{"formula": "gaseous PdH(hfac)", "case": "name: (hexafluoroacetylacetonato)hydridopalladium", "xc": "ωB97X-D3(BJ)", "palladium–hydrogen distance (centre to ligand) [Å]": 1.504, "shortest centre–ligand Pd–O bond distance [Å]": 2.009, "longest Pd–O distance from the central atom to a ligand [Å]": 2.106, "smallest H–Pd–O bond angle [°]": 86, "max. bond angle H-Pd-O [°]": 180, "bond angle ∠(O–Pd–O) [°]": 94}